Computed values

beta-Fe2O(PO4); PBE; density ρ: 4.03 g/cc; energy relative to competing phases: -11 meV/atom; cohesive energy: 5.27 eV per atom; electronic DOS g(EF): 0.12 per eV per atom [expt.: Fe2O(PO4) (α, Pnma): density 4.039 g/cm³ (single crystal)]
Cs2CrSnCl6 in C2/c; r²SCAN+U+rVV10; site magnetic moment (max.): 3.42 Bohr magnetons; magnetisation μ0M: 0.15 T; magnetic energy difference ΔE = E_other − EFM (lowest-energy other order): 2 meV per magnetic atom
S3O3F8 in P1; r²SCAN+D4; mean atomic volume: 14.1 Å3/atom
barium disulfate in C2; r2SCAN; net magnetization: 0.00 Bohr magnetons per atom
Cs3LaBr6 in P21/c; r2SCAN; E_form: -2.16 eV per atom
K3CuO2 in P4_2/mnm; r2SCAN; valence-band-edge weight projected onto oxygen p orbitals: 48 %; Cu-d weight at the VB edge: 47 %
ordered Zr0.5Ti0.5S2 in P2/m; r2SCAN; electron effective mass: 0.67 mₑ
magnesium selenite in Pnma; G₀W₀@r²SCAN; minimum direct G0W0 band gap (r2SCAN starting point): 7.11 eV; Eg,dir − Eg (G0W0 on r2SCAN): 0.32 eV
KMgInSb2 in P2/m; HSEsol; E_form: -0.49 eV per atom
NdZn3 in Pnma; r2SCAN (remark: 4f moments left out); net magnetization: 0.00 Bohr magnetons per atom
sodium trichloride in Pa-3; r2SCAN; density ρ: 2.17 g/cc; energy relative to competing phases: 70 meV/atom; cohesive energy: 2.28 eV per atom
Nb2VS4 in Pc; r²SCAN+rVV10; net magnetization: 0.00 Bohr magnetons per atom
NdIn4Te5 in R-3m; r²SCAN+rVV10 (remark: 4f levels left out); calculated band-gap energy: 0.00 eV
MnFeNiPt2 in Cm; r2SCAN; site magnetic moment (max.): 3.84 Bohr magnetons; magnetisation μ0M: 1.44 T; magnitude of the spin polarization at the Fermi level: 35 %; magnetic energy difference ΔE = E_other − EFM (lowest-energy other order): 5 meV per magnetic atom
K2CoCl6 in Fm-3m; r²SCAN+U+rVV10; mean atomic volume: 23.4 Å3/atom
SrGdRu4P4 in P4/mmm; r2SCAN; net magnetization: 0.00 Bohr magnetons per atom